{"compound": "WMo₃S₁₂", "system": "two-dimensional crystal", "method": "revPBE", "N(E) within ~0.2 eV of EF [states/eV per atom]": 0.350}
{"compound": "TiGe", "space_group": "P63/mmc", "method": "DFT (r2SCAN)", "N(E) within ~0.2 eV of EF [states/eV per atom]": 0.269, "average band velocity magnitude at EF [10⁵ m/s]": 3.398}